Simulation summary

1. Ta solute at the Σ9 (114)[1$\bar{1}$0] STGB in bcc W, W-site substitution, solute areal density 4.69 nm⁻²: DFT-r2SCAN min. Ta-W interatomic distance, d$_{min}$ 2.70 angstrom, Bader-analysis charge state of the tantalum solute (negative = electrons gained) 1.05 e, Δδ$_{n}$ (normal expansion, relative to clean GB) 0.03 angstrom